First-principles data

LDA gives tetragonal CoAu6Si (P4/mmm) (on the lattice of CoPd6Si) an average nearest-neighbor distance of 2.655 Å and an Au-site bond length averaged over the 12 nearest neighbours of 2.673 Å. MACE-MPA-0 (machine-learned potential) predicts that cubic ordered Zn0.5Cd0.5Ga2O4 (F-43m) has a bulk modulus of 158 GPa. AM05 gives cubic niobium nitride (remark: doubtful) a mean carrier speed at the Fermi energy of 8.455 10⁵ m/s. r²SCAN gives tetragonal MnPt5Ni6 (P4/mmm) (-2% biaxial strain in the (001) plane) a calculated band gap Eg of 0.0 eV. PET-MAD-S 1.6+D3(BJ) (machine-learned potential) gives rhombohedral AgBiO2 (R-3m) (+1% biaxial strain in the (0001) plane) a V/N of 18 Å3/atom. LDA predicts that tetragonal Nb2Se5 (I4/mmm) has a V/N of 38 Å3/atom. LDA predicts that 27R-silicon carbide (R3m) (+2% biaxial strain in the (0001) plane) has a directionally averaged hole effective mass (harmonic mean) of 0.541 m_e. Measurements on unstrained SiC (phase not stated) find a hole mass of 1 m_e. GGA-PBE gives rhombohedral HgPbO3 (R32) (-1% biaxial strain in the (0001) plane) a strain-induced change in total energy of 2.063 meV per atom and a mean in-plane stress (negative in compression) of -1.998 GPa. AM05 gives CdCl2 (Pbcn) (remark: doubtful: it includes the strain energy of another functional's geometry) a relative energy vs. the Pnnm polymorph of 4.89 meV per atom. PET-OMat-S (machine-learned potential) gives trigonal CdTi2SiO6 (P-3m1) a C44 of 65.96 GPa. GGA-PBEsol gives monoclinic Cu2PbO2 (C2/c) (+1.12% shear strain between [001] and [010]) a strain-induced change in total energy of 0.126 meV per atom and a stress in shear of 0.244 GPa. GGA-PBEsol predicts that MgS (P63mc) has a static k value of 7. When MgS (rock salt, Fm-3m) is measured, the static permittivity is 11. MACE-MPA-0 (machine-learned potential) gives HgMnSSe (P3m1) (remark: not the ground state; without LO-TO splitting) a maximum zone-center phonon frequency (no LO-TO splitting) of 259 cm⁻¹. GGA-PBE predicts that FeIr6Au (P4/mmm) has a magnetization M of 0.4 μB per atom. PET-OMat-S (machine-learned potential) predicts that monoclinic ordered Sn0.375Si0.625 (Pm) has a bulk modulus of 58 GPa. GW (G0W0@PBE) gives tetragonal ordered Ba0.5Sr0.5TiO3 (P4mm) a calculated band gap Eg of 3.4 eV. As measured, Ba0.5Sr0.5TiO3 (alloy, Pm-3m) has an optical gap of 3.96 eV (film).